Relaxed structures from a DFT study of C on Ge's site next to N on Ge's site in Ge (Fd-3m)

They can include metastable forms and reference structures, such as a clean host or a free molecule. Learned potentials proposed many of the starting structures, and made any amorphous part.

A periodic cell (CGe254N, net moment 1 μB), relaxed in r2SCAN:
256
Lattice="-11.3521 11.3521 11.3521 11.3521 -11.3521 11.3521 11.3521 11.3521 -11.3521" pbc="T T T"
Ge 12.799 9.902 -9.904
Ge 8.519 8.531 -8.521
Ge 9.94 9.944 -7.105
Ge 8.509 5.679 -5.679
Ge 11.353 8.518 -5.679
Ge 8.519 11.359 -5.692
Ge 5.726 14.188 -5.727
Ge 7.088 4.257 -4.256
Ge 9.929 7.097 -4.259
Ge 15.583 7.108 -4.269
Ge 7.091 9.936 -4.268
Ge 12.764 9.929 -4.245
Ge 17.003 5.698 -2.859
Ge 14.192 2.835 -2.836
Ge 5.673 5.674 -2.835
Ge 11.351 5.676 -2.838
Ge 8.509 8.518 -2.841
Ge 14.18 8.515 -2.828
Ge 5.653 11.325 -2.841
Ge 11.345 11.355 -2.834
Ge 8.506 14.184 -2.838
Ge 2.714 2.856 -2.701
Ge 7.091 1.422 -1.42
Ge 18.549 1.543 -1.42
Ge 4.253 4.256 -1.418
Ge 9.93 4.257 -1.418
Ge 15.613 4.261 -1.423
Ge 7.088 7.094 -1.419
Ge 12.767 7.091 -1.41
Ge 4.213 9.889 -1.422
Ge 9.928 9.932 -1.416
Ge 1.427 12.771 -1.426
Ge 7.08 12.753 -1.422
Ge 4.258 15.607 -1.423
Ge 1.285 1.552 -1.068
Ge 2.842 -0.004 0.05
Ge 14.196 0.002 -0.001
Ge 20.002 0.124 -0.017
Ge 5.669 2.831 0.007
Ge 11.354 2.838 0
Ge 17.035 2.841 -0.003
Ge 2.714 5.54 -0.017
Ge 8.513 5.683 0.006
Ge 14.193 5.674 0.004
Ge 5.625 8.463 0.003
Ge 11.349 8.515 0.006
Ge 2.836 11.345 -0.001
Ge 8.494 11.335 0.004
Ge -0.001 14.188 0
Ge 5.674 14.185 -0.002
Ge 2.834 17.025 -0.006
Ge 0.006 19.873 0.007
N 0.331 2.507 0.333
Ge -1.07 1.552 1.287
Ge 1.286 3.907 1.287
Ge 12.776 -1.421 1.421
Ge 18.528 -1.332 1.403
Ge 4.287 1.39 1.448
Ge 9.933 1.419 1.419
Ge 15.613 1.424 1.415
Ge 7.091 4.258 1.417
Ge 12.771 4.264 1.428
Ge 4.169 7.013 1.403
Ge 9.929 7.11 1.437
Ge 1.414 9.928 1.415
Ge 7.063 9.905 1.421
Ge -1.427 12.771 1.428
Ge 4.259 12.765 1.421
Ge 9.925 12.762 1.42
Ge 1.418 15.609 1.419
Ge 7.098 15.601 1.416
Ge 4.26 18.435 1.413
Ge -2.702 2.856 2.715
Ge -0.018 5.54 2.715
Ge 14.197 -2.838 2.846
Ge 0.049 -0.004 2.843
Ge 11.356 -0.001 2.839
Ge 17.049 0.013 2.825
Ge 2.842 2.789 2.843
Ge 8.517 2.845 2.835
Ge 14.196 2.839 2.837
Ge 5.659 5.67 2.831
Ge 2.824 8.492 2.825
Ge -0.002 11.345 2.837
Ge 5.675 11.345 2.846
Ge 2.838 14.186 2.839
Ge -0.007 17.025 2.835
Ge 5.675 17.019 2.829
Ge 5.706 -0.016 2.855
Ge 11.355 5.696 2.856
Ge 8.51 8.536 2.865
Ge 2.854 19.836 2.855
Ge 18.528 1.436 4.17
Ge 4.246 4.25 4.247
Ge 15.653 4.261 4.214
Ge 1.402 7.013 4.17
Ge -1.424 9.889 4.214
Ge 12.77 -4.261 4.27
Ge 18.443 -4.246 4.254
Ge 4.261 -1.423 4.262
Ge 9.932 -1.422 4.26
Ge 15.624 -1.412 4.251
Ge 1.447 1.39 4.288
Ge 7.106 1.425 4.261
Ge 12.776 1.418 4.26
Ge -1.419 4.256 4.254
Ge 9.935 4.262 4.259
Ge 7.083 7.099 4.254
Ge 12.772 7.126 4.286
Ge 4.25 9.918 4.251
Ge 9.929 9.977 4.302
Ge 1.42 12.765 4.26
Ge 7.098 12.772 4.27
Ge -1.425 15.607 4.259
Ge 4.259 15.61 4.26
Ge 1.412 18.435 4.261
Ge 0.002 8.463 5.626
Ge 14.122 -5.69 5.75
Ge 5.675 -2.838 5.676
Ge 11.349 -2.844 5.682
Ge 17.017 -2.842 5.681
Ge 2.854 -0.016 5.707
Ge 8.523 0.01 5.676
Ge 14.197 -0.007 5.676
Ge 0.006 2.831 5.67
Ge 5.672 2.836 5.673
Ge 11.357 2.841 5.675
Ge -2.836 5.674 5.674
Ge 2.83 5.67 5.66
Ge 8.51 5.68 5.673
Ge 14.216 5.679 5.654
Ge 5.68 8.524 5.681
Ge 11.354 8.565 5.727
Ge -2.842 11.325 5.654
Ge 2.845 11.345 5.676
Ge 8.527 11.42 5.75
Ge -5.728 14.188 5.727
Ge -0.003 14.185 5.675
Ge 5.681 14.192 5.682
Ge 2.828 17.019 5.676
Ge 7.086 -7.053 7.087
Ge 15.592 -4.266 7.105
Ge 9.891 -4.248 7.087
Ge 7.082 -1.394 7.083
Ge 12.77 -1.431 7.1
Ge -1.421 1.422 7.092
Ge 4.26 1.425 7.107
Ge 9.941 1.422 7.099
Ge 15.637 1.418 7.064
Ge -4.257 4.258 7.089
Ge 1.416 4.258 7.092
Ge 7.092 4.26 7.093
Ge 12.788 4.261 7.081
Ge -1.42 7.094 7.089
Ge 4.253 7.099 7.084
Ge 9.932 7.101 7.096
Ge -4.269 9.936 7.092
Ge 1.42 9.905 7.064
Ge 7.104 9.95 7.105
Ge -1.423 12.753 7.081
Ge 4.269 12.772 7.099
Ge 1.415 15.601 7.099
Ge 12.647 -7.094 7.198
Ge 14.122 -2.911 8.528
Ge 8.492 -2.813 8.493
Ge 5.675 0.01 8.524
Ge 11.355 -0.003 8.516
Ge 2.834 2.845 8.518
Ge 8.513 2.839 8.514
Ge 14.207 2.835 8.495
Ge -5.68 5.679 8.51
Ge 0.005 5.683 8.514
Ge 5.672 5.68 8.511
Ge 11.358 5.677 8.507
Ge -8.522 8.531 8.52
Ge -2.842 8.518 8.51
Ge 2.864 8.536 8.511
Ge 8.516 8.517 8.517
Ge 0.003 11.335 8.495
Ge -5.693 11.359 8.52
Ge 5.749 11.42 8.528
Ge -2.839 14.184 8.507
Ge 8.635 -8.211 8.636
Ge 11.049 -5.798 8.636
C 9.58 -6.743 9.581
Ge 12.647 -4.36 9.932
Ge 7.086 -4.248 9.892
Ge 4.259 -1.422 9.933
Ge 9.928 -1.423 9.929
Ge 1.418 1.419 9.934
Ge 7.098 1.422 9.942
Ge -1.419 4.257 9.931
Ge 4.258 4.262 9.936
Ge 9.933 4.259 9.934
Ge -4.26 7.097 9.93
Ge 1.436 7.11 9.93
Ge 7.095 7.101 9.933
Ge 12.768 7.099 9.932
Ge -7.107 9.944 9.941
Ge -1.417 9.932 9.929
Ge 9.933 9.936 9.934
Ge 4.301 9.977 9.93
Ge 1.419 12.762 9.926
Ge 8.635 -5.798 11.05
Ge 11.349 -2.845 11.35
Ge 0.005 8.515 11.35
Ge -2.835 11.355 11.346
Ge 5.681 -2.844 11.35
Ge 2.838 -0.001 11.357
Ge 8.515 -0.003 11.356
Ge -0.001 2.838 11.355
Ge 5.674 2.841 11.358
Ge -2.839 5.676 11.352
Ge 2.855 5.696 11.356
Ge 8.506 5.677 11.359
Ge -5.68 8.518 11.354
Ge 5.726 8.565 11.355
Ge 7.197 -7.094 12.648
Ge 9.931 -4.36 12.648
Ge 4.269 -4.261 12.771
Ge 1.42 -1.421 12.777
Ge 7.098 -1.431 12.771
Ge 4.259 1.418 12.777
Ge 1.427 4.264 12.772
Ge 7.08 4.261 12.789
Ge -1.411 7.091 12.768
Ge 4.285 7.126 12.773
Ge 9.931 7.099 12.769
Ge -4.246 9.929 12.765
Ge 5.749 -5.69 14.123
Ge 8.527 -2.911 14.123
Ge 2.845 -2.837 14.198
Ge -0.002 0.002 14.197
Ge 5.675 -0.007 14.198
Ge -2.837 2.835 14.194
Ge 2.836 2.839 14.197
Ge 8.494 2.835 14.208
Ge 0.003 5.674 14.194
Ge 5.653 5.679 14.218
Ge -2.829 8.515 14.181
Ge 7.104 -4.266 15.593
Ge 4.25 -1.412 15.625
Ge 1.414 1.424 15.614
Ge 7.063 1.418 15.638
Ge -1.424 4.261 15.614
Ge -4.27 7.108 15.584
Ge 4.213 4.261 15.654
Ge 5.68 -2.842 17.018
Ge -0.004 2.841 17.036
Ge -2.86 5.698 17.004
Ge 2.824 0.013 17.05
Ge 4.253 -4.246 18.444
Ge 1.402 -1.332 18.529
Ge 4.169 1.436 18.529
Ge -1.421 1.543 18.55
Ge -0.018 0.124 20.003

A periodic cell (CGe254N, charge -1), relaxed in r2SCAN:
256
Lattice="-11.3521 11.3521 11.3521 11.3521 -11.3521 11.3521 11.3521 11.3521 -11.3521" pbc="T T T"
Ge 12.77 9.931 -9.929
Ge 9.929 12.77 -9.931
Ge 12.769 7.093 -7.091
Ge 9.925 9.933 -7.095
Ge 8.502 5.683 -5.68
Ge 14.192 5.673 -5.67
Ge 11.347 8.512 -5.672
Ge 8.461 11.354 -5.725
Ge 9.929 7.085 -4.253
Ge 7.048 9.926 -4.301
Ge 9.9 12.772 -4.284
Ge 7.088 15.603 -4.271
Ge 12.779 4.248 -4.246
Ge 7.11 4.251 -4.249
Ge 8.491 8.512 -2.864
Ge 11.333 11.357 -2.854
Ge 2.84 2.835 -2.833
Ge 8.535 2.825 -2.823
Ge 14.238 2.844 -2.841
Ge 5.682 5.677 -2.845
Ge 11.357 5.66 -2.83
Ge 14.184 8.517 -2.834
Ge 5.674 11.352 -2.845
Ge 1.421 1.415 -1.413
Ge 7.103 1.412 -1.41
Ge 18.479 1.45 -1.448
Ge 10.016 4.169 -1.401
Ge 4.263 4.258 -1.419
Ge 15.64 4.289 -1.448
Ge 1.427 7.1 -1.419
Ge 7.124 7.063 -1.418
Ge 12.77 7.092 -1.416
Ge 4.264 9.925 -1.421
Ge 9.918 9.93 -1.435
Ge 7.096 12.773 -1.424
Ge 4.258 15.61 -1.424
Ge 13.123 1.289 -1.287
N 14.549 0.36 -0.358
Ge 2.842 -0.003 0.005
Ge 8.532 -0.001 0.003
Ge 19.859 0.008 -0.006
Ge 11.488 2.713 0.016
Ge 0.003 2.836 0.008
Ge 5.684 2.836 0.002
Ge 17.033 2.843 -0.047
Ge 8.565 5.623 0.001
Ge 2.843 5.676 0.002
Ge 14.197 5.67 -0.006
Ge 5.693 8.495 -0.003
Ge 11.345 8.514 -0.005
Ge 2.834 11.349 -0.002
Ge 8.514 11.352 -0.004
Ge 5.673 14.187 -0.001
Ge 2.837 17.028 -0.004
Ge 15.478 1.289 1.069
Ge 7.112 -1.425 1.427
Ge 18.441 -1.415 1.417
Ge 10.051 1.288 1.429
Ge 4.26 1.427 1.429
Ge 7.141 4.21 1.428
Ge 18.437 4.248 1.412
Ge 1.422 4.259 1.425
Ge 12.775 4.251 1.417
Ge -1.421 7.093 1.423
Ge 4.275 7.08 1.424
Ge 9.935 7.088 1.421
Ge 15.608 7.092 1.421
Ge 1.417 9.931 1.422
Ge 7.097 9.929 1.417
Ge 12.769 9.933 1.423
Ge 4.253 12.767 1.419
Ge 1.415 15.611 1.417
Ge 7.093 15.608 1.418
C 12.466 -1.723 1.725
Ge 13.86 -2.685 2.688
Ge 11.504 -0.329 2.688
Ge 16.903 -0.014 2.704
Ge 14.175 2.713 2.704
Ge 2.84 -2.839 2.841
Ge 19.86 -2.834 2.836
Ge -0.001 0.007 2.847
Ge 5.685 0.002 2.836
Ge 8.592 2.764 2.823
Ge 19.849 2.832 2.835
Ge -0.002 5.674 2.844
Ge 5.703 5.654 2.842
Ge 11.356 5.671 2.836
Ge 17.021 5.66 2.835
Ge -2.841 8.512 2.844
Ge 2.844 8.507 2.84
Ge 8.511 8.51 2.842
Ge 5.673 11.347 2.837
Ge -0.007 11.359 2.84
Ge 2.832 14.188 2.837
Ge 8.515 14.186 2.832
Ge -0.005 17.026 2.842
Ge 5.671 17.03 2.832
Ge 8.511 -2.859 2.861
Ge 2.842 2.856 2.859
Ge 15.477 -1.427 4.141
Ge 12.763 1.288 4.141
Ge 18.426 -4.246 4.249
Ge 18.359 1.403 4.175
Ge 9.943 4.237 4.249
Ge 15.592 4.169 4.175
Ge 7.101 12.767 4.246
Ge 4.252 15.616 4.246
Ge 7.079 -4.261 4.263
Ge 12.759 -4.249 4.251
Ge 4.258 -1.41 4.254
Ge 9.94 -1.431 4.251
Ge 1.415 1.437 4.274
Ge 7.11 1.417 4.258
Ge -1.43 4.255 4.262
Ge 4.258 4.287 4.291
Ge -4.26 7.085 4.262
Ge 1.418 7.097 4.266
Ge 7.093 7.092 4.269
Ge 12.771 7.088 4.257
Ge -1.417 9.933 4.266
Ge 4.255 9.933 4.262
Ge 9.931 9.932 4.261
Ge -4.228 12.772 4.291
Ge 1.418 12.77 4.262
Ge -1.423 15.607 4.269
Ge 16.953 -2.821 5.6
Ge 11.368 2.764 5.6
Ge 14.191 5.623 5.627
Ge 5.694 14.208 5.647
Ge 8.517 -5.672 5.674
Ge 14.179 -5.672 5.674
Ge 11.331 -2.859 5.681
Ge 5.671 -2.83 5.677
Ge 2.837 0.006 5.678
Ge 8.518 -0.011 5.674
Ge 14.188 -0.001 5.66
Ge 5.684 2.845 5.677
Ge 17.015 2.825 5.657
Ge -0.003 2.866 5.7
Ge -2.832 5.683 5.69
Ge 2.839 5.727 5.731
Ge 8.52 5.664 5.672
Ge -5.649 8.512 5.7
Ge 0.004 8.518 5.684
Ge 5.669 8.519 5.694
Ge 11.35 8.51 5.68
Ge -2.788 11.354 5.731
Ge 2.845 11.36 5.684
Ge 8.51 11.355 5.682
Ge -5.67 14.199 5.677
Ge 0.005 14.184 5.694
Ge 7.103 -7.086 7.089
Ge 12.774 -7.096 7.098
Ge 9.929 -4.261 7.112
Ge 15.606 -4.256 7.082
Ge 4.252 -4.243 7.091
Ge 1.415 -1.415 7.095
Ge 7.093 -1.416 7.098
Ge 12.765 -1.425 7.079
Ge 4.258 1.426 7.096
Ge 9.933 1.417 7.082
Ge 15.601 1.412 7.088
Ge 12.764 4.21 7.051
Ge 1.411 4.303 7.144
Ge 7.088 4.273 7.103
Ge -1.409 7.106 7.117
Ge 9.922 7.092 7.099
Ge 15.61 7.063 7.068
Ge -4.211 9.926 7.144
Ge 1.422 9.937 7.103
Ge 7.085 9.942 7.106
Ge -7.089 12.773 7.096
Ge 4.288 12.803 7.065
Ge 4.24 7.179 7.185
Ge -1.336 12.755 7.185
Ge 8.545 -8.496 8.498
Ge 11.36 -5.675 8.521
Ge 5.694 -5.645 8.498
Ge 8.515 -2.83 8.521
Ge 14.191 -2.834 8.506
Ge 5.673 0.003 8.519
Ge 11.355 0.002 8.506
Ge -2.837 2.847 8.509
Ge 2.837 2.847 8.518
Ge 8.515 2.845 8.507
Ge 14.189 2.836 8.507
Ge -5.668 5.677 8.509
Ge 5.662 5.697 8.529
Ge 11.349 5.654 8.488
Ge 8.497 8.519 8.522
Ge 14.194 8.495 8.498
Ge 11.355 11.347 8.518
Ge -5.668 11.352 8.518
Ge 5.681 11.401 8.511
Ge 0.016 5.755 8.591
Ge -2.76 8.531 8.591
Ge 2.823 8.651 8.641
Ge 0.136 11.338 8.641
Ge 9.946 -7.089 9.939
Ge 7.101 -4.243 9.939
Ge 4.252 -1.416 9.939
Ge 9.937 -1.41 9.934
Ge 1.41 1.423 9.927
Ge 7.096 1.426 9.933
Ge 12.763 1.427 9.931
Ge -1.419 4.273 9.937
Ge 4.249 4.266 9.943
Ge 9.9 4.287 9.934
Ge -4.242 7.096 9.937
Ge 12.768 7.08 9.917
Ge -7.092 9.925 9.927
Ge 9.929 9.933 9.936
Ge 7.006 7.179 9.951
Ge 1.41 7.213 10.066
Ge -1.302 9.925 10.066
Ge 4.126 10.286 10.065
Ge 11.333 2.856 11.349
Ge 11.352 8.507 11.347
Ge 8.51 -5.68 11.352
Ge 5.673 -2.835 11.36
Ge 11.35 -2.839 11.352
Ge 2.834 0.004 11.357
Ge 8.514 0.006 11.354
Ge 0.003 2.848 11.352
Ge 5.674 2.847 11.354
Ge -2.835 5.68 11.365
Ge 2.836 5.694 11.356
Ge 8.461 5.727 11.353
Ge -5.667 8.518 11.352
Ge 5.551 8.651 11.369
Ge 0.152 8.667 11.683
Ge 7.097 -1.415 12.777
Ge -1.415 1.421 12.764
Ge 4.264 1.423 12.781
Ge 9.918 1.437 12.776
Ge 1.413 4.275 12.779
Ge 7.048 4.303 12.78
Ge -7.094 7.1 12.764
Ge -1.412 7.103 12.785
Ge 9.925 7.097 12.773
Ge 4.125 7.213 12.781
Ge 2.844 -2.838 14.199
Ge -0.002 0.003 14.193
Ge 5.693 0.005 14.211
Ge 2.839 2.848 14.188
Ge 8.491 2.866 14.194
Ge -0.021 5.674 14.213
Ge 5.601 5.755 14.175
Ge 4.275 -1.422 15.626
Ge 1.427 1.421 15.606
Ge -1.423 4.242 15.615
Ge 4.254 4.273 15.61
Ge 2.843 0 17.03
Ge 0.008 2.833 17.029
Ge 1.422 -1.423 18.447
Ge -1.406 1.415 18.443

A periodic cell (CGe254N, charge -2, net moment 1 μB), relaxed in r2SCAN:
256
Lattice="-11.3521 11.3521 11.3521 11.3521 -11.3521 11.3521 11.3521 11.3521 -11.3521" pbc="T T T"
Ge 14.187 8.495 -8.497
Ge 9.942 9.925 -7.096
Ge 7.131 12.769 -7.083
Ge 11.357 8.506 -5.67
Ge 8.541 11.351 -5.663
Ge 5.687 14.182 -5.675
Ge 9.937 7.08 -4.257
Ge 7.098 9.928 -4.267
Ge 7.098 15.602 -4.255
Ge 15.611 7.066 -4.241
Ge 12.775 9.926 -4.249
Ge 17.013 5.627 -2.819
Ge 5.669 5.676 -2.845
Ge 11.357 5.651 -2.837
Ge 8.516 8.507 -2.841
Ge 14.192 8.5 -2.834
Ge 5.679 11.345 -2.841
Ge 5.664 17.013 -2.838
Ge 7.081 1.419 -1.421
Ge 15.607 4.186 -1.382
Ge 4.252 4.26 -1.422
Ge 9.916 4.253 -1.422
Ge 1.421 7.099 -1.422
Ge 7.088 7.096 -1.421
Ge 12.773 7.076 -1.416
Ge 4.255 9.933 -1.419
Ge 9.934 9.929 -1.417
Ge 7.096 12.766 -1.419
Ge 4.251 15.595 -1.416
Ge 1.419 18.441 -1.417
Ge 2.836 0.002 0.005
Ge 19.882 0.009 0.022
C 13.61 0.248 0.04
Ge 0.014 2.842 -0.002
Ge 5.667 2.839 0.002
Ge 11.307 2.801 -0.016
Ge 17.145 2.866 0.019
Ge 14.196 5.649 -0.003
Ge 2.842 5.685 0.003
Ge 8.503 5.675 0.002
Ge 0.015 8.529 0.002
Ge 5.675 8.517 0.005
Ge 11.352 8.503 -0.001
Ge 8.515 11.35 0.005
Ge 2.841 11.358 0.004
Ge 5.679 14.185 0.006
Ge 2.836 17.018 0.005
N 14.635 0.897 0.276
Ge -1.393 1.417 1.421
Ge 4.251 1.421 1.428
Ge 9.888 1.424 1.427
Ge 12.775 4.21 1.395
Ge 1.426 4.259 1.418
Ge 7.077 4.266 1.425
Ge -1.398 7.112 1.422
Ge 4.253 7.105 1.43
Ge 9.932 7.086 1.423
Ge 15.61 7.082 1.412
Ge 1.428 9.941 1.43
Ge 7.097 9.932 1.429
Ge 12.766 9.931 1.417
Ge -1.422 12.774 1.422
Ge 4.265 12.766 1.431
Ge 1.422 15.596 1.429
Ge -1.416 18.441 1.419
Ge 4.254 18.428 1.436
Ge 1.422 21.273 1.426
Ge 15.813 1.525 1.562
Ge 0.015 -0.001 2.848
Ge 5.667 -0.006 2.846
Ge 11.347 0.001 2.792
Ge -2.803 2.841 2.846
Ge 8.486 2.843 2.848
Ge 11.358 5.644 2.821
Ge 0.012 5.679 2.84
Ge 8.514 8.506 2.849
Ge 14.189 8.505 2.827
Ge -0.001 11.356 2.847
Ge 11.345 11.35 2.843
Ge 0.001 17.019 2.84
Ge 17.124 -0.068 2.872
Ge 2.843 2.849 2.852
Ge 14.217 2.86 2.873
Ge 5.67 5.686 2.853
Ge 2.841 8.522 2.858
Ge 5.672 11.341 2.859
Ge 2.839 14.175 2.855
Ge 8.507 14.185 2.854
Ge 5.671 17.002 2.864
Ge 9.937 -1.41 4.239
Ge 15.611 -1.424 4.24
Ge 12.772 1.406 4.237
Ge 12.77 7.081 4.241
Ge 4.254 -1.43 4.269
Ge 1.427 1.419 4.267
Ge 7.075 1.423 4.269
Ge -1.402 4.259 4.268
Ge 4.245 4.279 4.28
Ge 9.926 4.253 4.257
Ge 15.626 4.279 4.279
Ge -4.254 7.1 4.257
Ge 1.418 7.092 4.268
Ge 7.083 7.107 4.279
Ge -1.425 9.929 4.253
Ge 4.258 9.929 4.296
Ge 9.922 9.934 4.273
Ge 1.432 12.751 4.282
Ge 7.088 12.76 4.286
Ge -1.416 15.602 4.262
Ge 4.262 15.563 4.302
Ge 1.423 18.415 4.283
Ge -2.867 11.352 5.648
Ge 5.673 -2.855 5.686
Ge 11.357 -2.833 5.651
Ge 17.029 -2.845 5.661
Ge 2.843 0 5.689
Ge 8.513 0.003 5.669
Ge 14.195 -0.006 5.663
Ge 0.017 2.844 5.691
Ge 11.355 2.828 5.664
Ge 5.669 2.852 5.688
Ge -2.84 5.673 5.676
Ge 2.856 5.719 5.717
Ge 8.515 5.677 5.678
Ge 14.19 5.684 5.685
Ge -0.007 8.514 5.674
Ge 5.672 8.506 5.726
Ge 11.356 8.503 5.665
Ge 2.818 11.321 5.732
Ge 8.491 11.335 5.713
Ge 0.001 14.176 5.685
Ge -2.844 17.028 5.666
Ge 2.833 16.978 5.716
Ge 5.647 14.111 5.755
Ge 9.936 -4.259 7.081
Ge 15.607 -4.255 7.083
Ge 7.094 -1.421 7.093
Ge 12.769 -1.418 7.085
Ge -1.404 1.421 7.108
Ge 4.253 1.43 7.108
Ge 9.928 1.423 7.094
Ge 15.611 1.411 7.089
Ge 12.773 4.247 7.091
Ge 1.422 4.277 7.102
Ge 7.081 4.281 7.108
Ge -7.097 7.099 7.101
Ge -1.423 7.086 7.088
Ge 9.944 7.092 7.093
Ge 1.453 9.825 7.136
Ge -4.273 9.933 7.085
Ge 12.77 9.931 7.087
Ge -1.455 12.76 7.067
Ge 9.932 12.77 7.096
Ge -4.265 15.61 7.085
Ge 7.09 15.576 7.106
Ge 4.182 7.192 7.186
Ge 7.052 9.95 7.171
Ge 4.286 12.616 7.232
Ge 1.439 15.528 7.159
Ge -0.086 11.254 8.418
Ge 11.355 -5.673 8.506
Ge 8.511 -2.847 8.508
Ge 14.191 -2.836 8.507
Ge 0.009 -0.001 8.525
Ge 5.677 0.003 8.515
Ge 11.347 -0.003 8.509
Ge -2.833 2.837 8.522
Ge 14.188 2.826 8.511
Ge 2.841 2.86 8.526
Ge 8.509 2.851 8.51
Ge 0.009 5.698 8.527
Ge 5.67 5.731 8.507
Ge 11.357 5.668 8.509
Ge -8.517 8.516 8.517
Ge -2.875 8.487 8.497
Ge 8.519 8.498 8.503
Ge 11.35 11.345 8.513
Ge -5.687 11.357 8.505
Ge -2.852 14.184 8.505
Ge 8.507 14.163 8.532
Ge 2.826 14.048 8.607
Ge 3.056 8.794 8.758
Ge 5.54 11.07 8.805
Ge 1.476 7.172 9.837
Ge 9.939 -7.102 9.926
Ge 7.091 -4.277 9.926
Ge 4.256 -1.422 9.931
Ge 9.929 -1.423 9.932
Ge 1.421 1.43 9.937
Ge 7.093 1.429 9.934
Ge 12.764 1.416 9.934
Ge -1.416 4.267 9.93
Ge 4.259 4.299 9.93
Ge 9.921 4.273 9.936
Ge -4.277 7.077 9.934
Ge -7.1 9.933 9.937
Ge -1.472 9.901 9.91
Ge 9.925 9.93 9.933
Ge 1.257 12.611 9.92
Ge 7.076 12.701 9.915
Ge 7.049 7.171 9.957
Ge 5.54 8.82 11.062
Ge 8.553 -5.651 11.348
Ge 5.675 -2.847 11.342
Ge 2.835 0.002 11.35
Ge 8.511 0.003 11.349
Ge 5.669 2.86 11.342
Ge 2.829 5.745 11.323
Ge 8.49 5.712 11.334
Ge 0.011 8.518 11.291
Ge 11.351 8.513 11.35
Ge -2.857 11.342 11.343
Ge 11.344 2.843 11.351
Ge 0.001 2.853 11.356
Ge -2.835 5.68 11.356
Ge -5.686 8.502 11.359
Ge 4.308 7.232 12.621
Ge 1.426 10.068 12.591
Ge 1.434 4.293 12.749
Ge -1.405 7.121 12.749
Ge 7.093 9.873 12.704
Ge 7.162 -7.058 12.783
Ge 7.088 -1.422 12.761
Ge -1.419 1.425 12.776
Ge 4.253 1.432 12.758
Ge -4.254 4.255 12.779
Ge 7.089 4.284 12.76
Ge -4.269 9.928 12.774
Ge 5.651 5.749 14.117
Ge 2.854 8.607 14.06
Ge 5.692 -5.672 14.188
Ge 8.512 -2.832 14.183
Ge 5.662 0.002 14.171
Ge 2.834 2.858 14.174
Ge 8.504 2.85 14.182
Ge 0.004 5.697 14.173
Ge -2.838 8.511 14.185
Ge 8.521 8.519 14.177
Ge 1.44 7.164 15.53
Ge 4.249 -1.42 15.597
Ge 1.42 1.43 15.598
Ge 7.075 1.426 15.587
Ge -1.414 4.268 15.602
Ge 4.259 4.301 15.564
Ge -4.256 7.087 15.612
Ge 7.096 7.097 15.584
Ge 5.666 -2.837 17.021
Ge 2.834 0.003 17.018
Ge -0.002 2.842 17.023
Ge 5.664 2.861 16.999
Ge -2.847 5.661 17.035
Ge 2.833 5.716 16.979
Ge 4.253 1.432 18.429
Ge 1.423 4.281 18.417
Ge 2.835 2.852 19.849
Ge 1.421 1.42 21.273
